Computed values

formula & symmetry & system & theory & boron–oxygen separation for the 7th closest O in the combined coordination environment of B and its unrelaxed site [angstrom] & longitudinal spring constant between boron and its 7th nearest oxygen atom among the neighbors of its relaxed and initial positions [eV/Å²] \\
\hline
monoclinic HfO2 & P21/c & B on Hf's site, charge +3, B relaxed off the site, like an interstitial beside a vacancy & DFT-r2SCAN & 3.28 & -0.7 \\